Calculated properties

formula	space group	system	method	remark	result
hafnium zirconium nitride (HfZr<sub>2</sub>N)	Cmc2<sub>1</sub>	(010) facet	r2SCAN+rVV10	-	surface energy 2.01 J/m2
niobium antimonide (Nb<sub>3</sub>Sb)	Pm-3n	(321) facet	r2SCAN meta-GGA	-	surface energy 2.13 J/m2
gold hafnium nitride (AuHf<sub>23</sub>N<sub>12</sub>)	Pmm2	-	r2SCAN meta-GGA	-	formation energy -1.25 eV/atom
Ag2MgSiS4	I-42m	-	DD-r2SCANH with spin-orbit coupling	-	calculated band gap 3.19 eV
BiSb<sub>7</sub>Te<sub>12</sub>	C2/m	point defect H<sub>i</sub>	r2SCAN+rVV10, against HSE06's band edges	-	defect's deepest level, from the nearer band edge 0.13 eV; defect's donor level, below the conduction-band bottom 0.13 eV; defect's acceptor level, above the valence-band top 0.36 eV; formation energy of interstitial H⁺ at the valence-band top 1.47 eV
zincblende BePo	-	-	r2SCAN+rVV10	-	electron effective mass 0.36 m_e
N<sub>2</sub>S<sub>3</sub>O<sub>5</sub>	P2<sub>1</sub>/c	-	r2SCAN+rVV10	-	shear modulus 9 GPa; Young's modulus 22 GPa
intermetallic CaIn(110) slab	Pm-3m	-	r2SCAN+rVV10	-	work function 3.21 eV
MgInPSe(11-23) slab	R3m	-	r2SCAN+rVV10	perhaps lowered by a distortion	surface energy 0.97 J/m2
lead nickel indium oxide (PbNi<sub>2</sub>InO<sub>6</sub>)	R3	-	r2SCAN meta-GGA	-	largest atomic moment 1.33 μB; magnetisation 0.32 T; size of the spin polarisation at Fermi level 100 %; lead of parallel spins over the best other order 5 meV per magnetic atom
Y<sub>2</sub>VSbO<sub>7</sub>	Imma	-	r2SCAN+U	the magnetic order is undecided	magnetic moment 0.18 μB/atom
iron nickel boride (Fe<sub>3</sub>Ni<sub>3</sub>B<sub>2</sub>)	P2<sub>1</sub>	-	r2SCAN+rVV10	-	volume 9.5 Å³/atom
intermetallic Fe<sub>3</sub>Pd<sub>13</sub>	Amm2	-	r2SCAN meta-GGA	-	bulk modulus 182 GPa
RbPt4Ga4	I4/m	(110) surface	r2SCAN meta-GGA	-	work function 2.66 eV
Tl<sub>2</sub>TeO<sub>3</sub>	P2<sub>1</sub>/c	-	r2SCAN+rVV10	-	bulk modulus 26 GPa
intermetallic Y<sub>2</sub>AgZn<sub>16</sub>(0001) slab	R3m	-	RPBE	relaxed again to a volume 8% larger than its try's	adsorption energy of O by RPBE -0.99 eV